Calculated properties

At the BEEF-vdW level, monoclinic In$_{2}$ZrF$_{6}$ (010) (C2/m) (11.6 Å thick) shows a theoretical minimum direct energy gap of 3.461 eV.

At the HSE06 hybrid DFT level, monoclinic Ga$_{5}$P$_{4}$Sb (Cm) shows a theoretical minimum direct energy gap of 1.544 eV.